Simulation summary

GaGe2SbS5, ultrathin sheet | r²SCAN | mean nearest-neighbor separation: 2.595 Å | geometric thickness (center to center of the outermost atoms): 12.31 Å | unit-cell parameter a: 3.755 Å | mean distance between the gallium site and the 6 closest atoms: 2.576 Å
Na2FBr in Pmmn, fixed Ag2FBr cell | PBE | mean nearest-neighbor separation: 2.530 Å | mean distance between the sodium site and the 7 closest atoms: 2.773 Å
MoAsI in Pnma, +1% biaxial strain in (001), no Poisson relaxation | PBE+D3(BJ) | mean nearest-neighbor separation: 2.624 Å | shortest bond length from As to its first coordination sphere: 2.586 Å | longest As–X distance (X = first-shell neighbor): 2.887 Å
Ni5PtFeMn in P4/mmm, -1.5% biaxial strain in (100), no Poisson relaxation | PBEsol | mean nearest-neighbor separation: 2.470 Å | shortest bond length from Ni to its first coordination sphere: 2.451 Å | longest Ni–X distance (X = first-shell neighbor): 2.548 Å
GaLiTe2 in R3m, fixed LiAlTe2 cell | PBEsol | mean nearest-neighbor separation: 2.590 Å | mean distance between the gallium site and the 4 closest atoms: 2.692 Å
BaPI in Cc, +2.4% biaxial strain in the (010) plane, other dimensions held | PBE | mean nearest-neighbor separation: 2.894 Å | shortest bond length from I to its first coordination sphere: 2.636 Å | longest I–X distance (X = first-shell neighbor): 2.636 Å
ordered Sc0.8Ga0.2N in Immm, fixed Sc4InN5 cell | r²SCAN | mean nearest-neighbor separation: 2.245 Å | mean distance between the gallium site and the 6 closest atoms: 2.239 Å
WSnSe4 in P-6m2, on the lattice of WSnS4 | rev-vdW-DF2 | mean nearest-neighbor separation: 2.613 Å | mean distance between the selenium site and the 3 closest atoms: 2.613 Å
wurtzite CdSe in P63mc, +1.5% shear strain between [11-20] and [1-100] | LDA | mean nearest-neighbor separation: 2.595 Å | shortest bond length from Cd to its first coordination sphere: 2.595 Å | longest Cd–X distance (X = first-shell neighbor): 2.601 Å
AlInO3 in R3c, +2% biaxial strain in (0001), no Poisson relaxation | PBEsol | mean nearest-neighbor separation: 1.962 Å | shortest bond length from In to its first coordination sphere: 2.134 Å | longest In–X distance (X = first-shell neighbor): 2.297 Å
MoSi3C4 in P3m1, +2.25% shear deformation between [11-20] and [1-100] | r²SCAN | mean nearest-neighbor separation: 1.897 Å | shortest bond length from C to its first coordination sphere: 1.877 Å | longest C–X distance (X = first-shell neighbor): 2.122 Å
ZnMg2O3 in C2/m, +1.5% biaxial strain in (001), no Poisson relaxation | PBE | mean nearest-neighbor separation: 2.148 Å | shortest bond length from O to its first coordination sphere: 2.131 Å | longest O–X distance (X = first-shell neighbor): 2.184 Å